First-principles data

Ca₄CdSn₂ (No. 166), 2 GPa; OFR2; computed electronic band gap 0.0 eV